Within binary-encounter-Bethe (BEB) theory on Hartree-Fock orbitals with an ωB97M-V threshold, gaseous SeF5 (name: selenium pentafluoride) (remark: not checked against measurements) is found to have a Maxwellian electron-impact ionization rate coefficient at T_e = 2 eV of 1.1e-17 m³/s, a Maxwellian electron-impact ionization rate coefficient at T_e = 3 eV of 1.8e-16 m³/s, a Maxwellian electron-impact ionization rate coefficient at T_e = 5 eV of 2.3e-15 m³/s and a Maxwellian electron-impact ionization rate coefficient at T_e = 10 eV of 2.3e-14 m³/s.

Within ωB97M-V//ωB97X-D3(BJ), the gas-phase ion-pair formation e⁻ + Mn(MeCp)(CO) → Mn(CO)⁺ + MeCp⁻ + e⁻ (remark: not checked against measurements) is found to have a thermodynamic energy threshold E_thr at 0 K of 8.26 eV.

half-Heusler CuMgSb was studied in RPBE + Boltzmann transport with electron-phonon scattering (remark: the same calculation in r2SCAN missed its lab check), where its phonon-limited electrical resistivity at 295 K equals 21.2 μΩ cm and its electron mean free path at 295 K, ρλ/ρ_ph equals 19.0 nm.

H3PO4 attack on a TaO(OH)2-OTaO(OH)2 cluster representing Ta2O5 with Ta–O bond rupture in aqueous medium (microsolvated by 3 extra waters, 1 mol/L etchant, metal binds the entering ligand first) was studied in r2SCAN-D4/SMD//B3LYP-D4 (remark: this method missed its lab check; includes the metal's uptake of water; the metal may hold too few waters; forms with a further bridge, which can be much lower, were left out), where its ΔG(separated reactants → product complex) at 25 °C equals -76.5 kJ/mol.

Within r2SCAN on HSE06 geometries, Mg_Zr in baddeleyite (ZrO2) (charge -1, spin 1/2, about C1 symmetry, nucleus: Zr with 7 O at 2.03 to 2.25 Å, 2.2 Å from the atom with the most spin) (remark: this charge is never the stable one; the isotropic part is numerically unsure by about 3 MHz; the isotropic part lacks core polarization; in a test radical the isotropic part was over 25% off the all-electron value) is found to have an isotropic ⁹¹Zr HFCC of 11.0 MHz.

Within harmonic transition-state theory on rev-vdW-DF2, SiH4* → SiH3* + H* on Mo(110) precovered with 10.7 F/nm² (periodic surface cell of 1.12 square nanometres) (remark: this method missed its lab check on clean surfaces' barriers; the layer rearranges into a higher form than its reference, and a lower one may exist; an adsorbed state may be short-lived; the layer has a lower arrangement that the search missed) is found to have a log10 of the backward rate constant in site⁻¹ s⁻¹ at 300 °C and unit coverages of 3.8.

the Mo(110)/w-AlN(0001)/Mo(110) capacitor in short circuit (12 cation monolayers, single-domain state, abrupt contacts to body-centred cubic Mo strained onto the film) was studied in r2SCAN+rVV10 (remark: the same calculation in HSE06 missed its lab check), where its n-type Schottky barrier with polarisation pointing away from the interface equals 2.28 eV, its Schottky barrier for electrons Φ_Bn (P toward the contact) equals 2.93 eV, its p-type Schottky barrier with polarisation pointing away from the interface equals 2.66 eV and its hole SBH at the interface on the head side of the polarization vector equals 2.01 eV.

Within GGA-PBEsol, interstitial H in a stack of amorphous HfO2 and amorphous SiO2 between TiN(001) electrodes with 1.7 more O per nm² (3.2 Å inside the electrode from interface 1 (with the amorphous HfO2), 8.6×10¹³ per cm²) (remark: one site in one model) is found to have a Bader partial charge of H of -0.34 e.

the reaction MoOCl* → MoO* + Cl* on Si-terminated tetragonal MoSi2(112) was studied in r2SCAN+rVV10//rev-vdW-DF2 (remark: the same calculation in rev-vdW-DF2 missed its lab check), where its reaction barrier measured from the adsorbed reactant equals 0.86 eV.

The reaction [C8H17O3P]H* + RuO4 → [C8H17O3P]ORuO2(OH)* at a full inhibitor layer of octylphosphonic acid (bound by OctPO3H2 + OH* → PC8H18O3* + H2O; 0.7 per nm²) on methyl-terminated amorphous SiO2 with residual OH (2.8 Si-CH3 and 1.4 OH per nm²), a model of SiOCH (1.45 nm² slab cell, gas phase at 10 Pa) was studied in transition-state theory on r2SCAN+rVV10 (remark: not checked against measurements; one patch of a glass that a learned potential made; the slab may have a lower form; with estimated vibrations), where its log10(net TOF / s⁻¹) at 150 °C, without competing reactions equals -5.4, its log10(net TOF / s⁻¹) at 250 °C, without competing reactions equals -4.3 and its log10(net TOF / s⁻¹) at 350 °C, without competing reactions equals -3.4.

An Al atom (in C4H10Al; bonded to 2 C, and to 2 O of the surface) of the adsorbed product of the step O-H* + AlEt3 → O-AlEt2* + C2H6 on hydroxylated α-Al2O3(0001), with 15.3 bridging OH per nm² (coverage 0.73 per nm²) was studied in HSE06 ΔSCF on r2SCAN+rVV10 geometries (remark: not checked against measurements; the product may have lower forms), where its binding-energy shift of the Al 2p3/2 photoelectron peak relative to the Al site with 3 Al–C bonds in the gas-phase AlEt3 precursor equals -1.90 eV.

Within r2SCAN with HSE06 band edges, Si_O in ordered Hf0.5Zr0.5O2 (space group #65) (4g site coordinated to 1 Hf and 2 Zr atoms, average bond length 2.10 Å, assuming pure elemental reservoirs) (remark: an unsure finite-size correction; not checked against measurements) is found to have a formation energy (E_F = E_g/2) of 3.94 eV and a q minimizing the formation energy E_f(q) at E_F = E_g/2 above the VBM of 6 e.

Within PBEsol ΔSCF on r2SCAN+rVV10 geometries, a surface Hf atom (bonded to 6 O, and to O of the adsorbate; 1.9 Å below the adsorbate-free surface's top heavy atom; one of 2 alike) beside intact adsorbed MeSO3H on surface-hydroxylated m-HfO2(-111) (2.3 OH_t and 2.3 OH_br per nm²) (coverage 0.76 × 10¹⁴ cm⁻²) (remark: its lab check passed, but had no case like this; its calibration, in a metal, may not carry over; at best metastable, as a reacted form is lower; less sure for a transition metal in a compound) is found to have a Hf 4f7/2 binding energy (referenced to the vacuum level of the adsorbate-free surface, calibrated to one measured line) of 21.19 eV.

gaseous AlMe3(NMe3) (name: trimethyl(trimethylamine)aluminium) was studied in ωB97X-D3(BJ), where its Hirshfeld charge q(Al) equals 0.41 e, its Hirshfeld fragment charge per coordinated methyl group equals -0.25 e and its Hirshfeld charge on the trimethylamine ligand equals 0.34 e.

Within r2SCAN+rVV10, the ligand transfer O* + NbF5 → O-NbF4* + F*, which hands F to a top Cu atom (originally bonded to 3 O) on (111)-oriented CuO with a clean surface (in-plane supercell area: 1.39 nm2) (remark: r2SCAN+rVV10 distorts this crystal's cell) is found to have a new fluorine–copper bond length in the product of 1.92 Å and a new niobium–oxygen bond length in the product of 2.01 Å.

Within RPBE on rescaled PBEsol geometries, the close-packed steps, alternately of type A and type B, between (0001) terraces of Co (space group #194) (non-reconstructed (01-18) vicinal with single-height steps separating terraces of width 8.5 Å, per-step average over the alternating pair) (remark: such dipoles came out smaller than the few measured ones) is found to have a step-edge dipole p_step per unit cell along the step (positive if the work function drops) of 0.180 D.